| Crystal | Space group | Theory | Result |
|---|---|---|---|
| Sr2SeF2 | P-3m1 | the study of doping limits (r²SCAN, against HSE06's band edges) | E_pin(p-type) − E_VBM -0.11 eV; n-type doping limit (E_CBM − E_F) 0.19 eV |
| antifluorite Be2C | - | the study of doping limits (r²SCAN, against HSE06's band edges) | E_pin(p-type) − E_VBM -0.74 eV; n-type doping limit (E_CBM − E_F) 0.36 eV |
| Nd3AsTe3 | R3c | the study of doping limits (r²SCAN+rVV10, against HSE06's band edges) | E_pin(p-type) − E_VBM 0.72 eV; n-type doping limit (E_CBM − E_F) -0.12 eV |
| Mg3TeSe2 | Imm2 | the study of doping limits (r²SCAN+rVV10, against HSE06's band edges) | E_pin(p-type) − E_VBM 0.18 eV; n-type doping limit (E_CBM − E_F) -0.50 eV; larger of the n-type and p-type doping limits 0.18 eV |
| Cs3BP2 | C2/c | the study of doping limits (r²SCAN, against HSE06's band edges) | E_pin(p-type) − E_VBM 0.14 eV; n-type doping limit (E_CBM − E_F) -0.08 eV |
| NdCsTeSe | R3m | the study of doping limits (r²SCAN, against HSE06's band edges) | E_pin(p-type) − E_VBM -0.33 eV; n-type doping limit (E_CBM − E_F) -0.68 eV |
| Si5C5H2 | P3m1 | the study of doping limits (r²SCAN+rVV10, against HSE06's band edges) | E_pin(p-type) − E_VBM -0.07 eV |
| Ga5Li6N7 | R3m | the study of doping limits (r²SCAN, against HSE06's band edges) | E_pin(p-type) − E_VBM 0.80 eV; n-type doping limit (E_CBM − E_F) 0.45 eV; lesser of the p-type doping limit above E_V and the n-type doping limit below E_C 0.45 eV |
| Sn2GeSi | I-42d | the study of doping limits (r²SCAN, against HSE06's band edges) | E_pin(p-type) − E_VBM -1.12 eV; lesser of the p-type doping limit above E_V and the n-type doping limit below E_C -1.12 eV |
| BaO | P63/mmc | the study of doping limits (r²SCAN, against HSE06's band edges) | E_pin(p-type) − E_VBM -0.01 eV; n-type doping limit (E_CBM − E_F) -0.33 eV |
| W4As3S8 | P-3 | the study of doping limits (r²SCAN+rVV10, against HSE06's band edges) | E_pin(p-type) − E_VBM -1.75 eV; n-type doping limit (E_CBM − E_F) -0.36 eV |
| W3NaS7 | P1 | the study of doping limits (r²SCAN+rVV10, against HSE06's band edges) | E_pin(p-type) − E_VBM 0.94 eV |
| ZnYAsO | P4/nmm | the study of doping limits (r²SCAN, against HSE06's band edges) | E_pin(p-type) − E_VBM -0.56 eV; n-type doping limit (E_CBM − E_F) 0.88 eV |
| AlLiSi2As4 | Pc | the study of doping limits (r²SCAN, against HSE06's band edges) | E_pin(p-type) − E_VBM 0.42 eV; n-type doping limit (E_CBM − E_F) 0.59 eV; lesser of the p-type doping limit above E_V and the n-type doping limit below E_C 0.42 eV |
| cubic BaSnO3 | Pm-3m | the study of doping limits (r²SCAN, against HSE06's band edges) | E_pin(p-type) − E_VBM 0.80 eV; n-type doping limit (E_CBM − E_F) -1.70 eV |
| In3NaSe3 | Pnnm | the study of doping limits (r²SCAN+rVV10, against HSE06's band edges) | E_pin(p-type) − E_VBM -0.07 eV; n-type doping limit (E_CBM − E_F) 0.36 eV |
| HoOI | P4/nmm | the study of doping limits (r²SCAN+rVV10, against HSE06's band edges) | E_pin(p-type) − E_VBM -0.24 eV; n-type doping limit (E_CBM − E_F) -0.38 eV |
| Cu2LiAsSe4 | I-4 | the study of doping limits (r²SCAN, against HSE06's band edges) | E_pin(p-type) − E_VBM -0.37 eV; n-type doping limit (E_CBM − E_F) -0.12 eV |
| NaMgAl2SbTe3 | Cm | the study of doping limits (r²SCAN+rVV10, against HSE06's band edges) | E_pin(p-type) − E_VBM 0.77 eV; n-type doping limit (E_CBM − E_F) 0.59 eV; lesser of the p-type doping limit above E_V and the n-type doping limit below E_C 0.59 eV |
| Ba2SF2 | P-3m1 | the study of doping limits (r²SCAN, against HSE06's band edges) | E_pin(p-type) − E_VBM 0.70 eV; n-type doping limit (E_CBM − E_F) 0.38 eV; larger of the n-type and p-type doping limits 0.70 eV |
| GaInTe2 | Pbca | the study of doping limits (r²SCAN+rVV10, against HSE06's band edges) | E_pin(p-type) − E_VBM -0.87 eV; n-type doping limit (E_CBM − E_F) -0.13 eV |
| MgLi4N2 | P63mc | the study of doping limits (r²SCAN, against HSE06's band edges) | E_pin(p-type) − E_VBM 0.90 eV; n-type doping limit (E_CBM − E_F) 1.72 eV; lesser of the p-type doping limit above E_V and the n-type doping limit below E_C 0.90 eV |
| MgSi2B12 | Pbam | the study of doping limits (r²SCAN, against HSE06's band edges) | E_pin(p-type) − E_VBM 0.75 eV; n-type doping limit (E_CBM − E_F) 1.15 eV; lesser of the p-type doping limit above E_V and the n-type doping limit below E_C 0.75 eV |
| NaLiIn2Te4 | R-3m | the study of doping limits (r²SCAN+rVV10, against HSE06's band edges) | E_pin(p-type) − E_VBM 0.35 eV; n-type doping limit (E_CBM − E_F) -0.55 eV |
| BiNa3O4 | P2/c | the study of doping limits (r²SCAN, against HSE06's band edges) | E_pin(p-type) − E_VBM 1.14 eV; n-type doping limit (E_CBM − E_F) -1.28 eV |
| Cd3MgTe4 | I-42m | the study of doping limits (r²SCAN, against HSE06's band edges) | E_pin(p-type) − E_VBM -0.01 eV; n-type doping limit (E_CBM − E_F) -0.19 eV |
| Al2MgSiC3 | P63mc | the study of doping limits (r²SCAN, against HSE06's band edges) | E_pin(p-type) − E_VBM 1.06 eV; n-type doping limit (E_CBM − E_F) 2.02 eV; lesser of the p-type doping limit above E_V and the n-type doping limit below E_C 1.06 eV |
| Ac4PoTe5 | Pmc21 | the study of doping limits (r²SCAN+rVV10, against HSE06's band edges) | E_pin(p-type) − E_VBM 0.01 eV; n-type doping limit (E_CBM − E_F) -1.47 eV |
| Pb2TlCl5 | P21/c | the study of doping limits (r²SCAN+rVV10, against HSE06's band edges) | E_pin(p-type) − E_VBM 0.79 eV; n-type doping limit (E_CBM − E_F) 1.29 eV |
| Al4MgSiAs6 | I-42d | the study of doping limits (r²SCAN, against HSE06's band edges) | E_pin(p-type) − E_VBM 0.86 eV; n-type doping limit (E_CBM − E_F) 0.72 eV; lesser of the p-type doping limit above E_V and the n-type doping limit below E_C 0.72 eV |
| GaMg2NaTe4 | Pmn21 | the study of doping limits (r²SCAN+rVV10, against HSE06's band edges) | E_pin(p-type) − E_VBM 0.90 eV; n-type doping limit (E_CBM − E_F) 1.05 eV; lesser of the p-type doping limit above E_V and the n-type doping limit below E_C 0.90 eV |
| ZnLa2O2Te2 | P-4m2 | the study of doping limits (r²SCAN, against HSE06's band edges) | E_pin(p-type) − E_VBM 0.04 eV; n-type doping limit (E_CBM − E_F) 0.80 eV; lesser of the p-type doping limit above E_V and the n-type doping limit below E_C 0.04 eV |